crystal; space group; system; functional; result
Co; Fm-3m; aluminum impurity atom on the (111) facet, unreconstructed, with the B step (close-packed, with a triangular microfacet), on the vicinal (332) surface with terraces 11.3 Å wide, one Al per 7.3 Å of step, with Al attached to the step as an adatom; PBEsol; "vertical distance above the unrelaxed step edge -0.07 Å; lateral offset from the unrelaxed step edge toward the lower terrace 2.10 Å; shortest Al-Co interatomic distance 2.42 Å"
Rh; Fm-3m; silver impurity atom on the (111) facet, unreconstructed, with the B step (close-packed, with a triangular microfacet), on the vicinal (332) surface with terraces 12.3 Å wide, one Ag per 8.0 Å of step, with Ag attached to the step as an adatom; PBEsol; "vertical distance above the unrelaxed step edge 0.03 Å; lateral offset from the unrelaxed step edge toward the lower terrace 2.32 Å; shortest Ag-Rh interatomic distance 2.71 Å"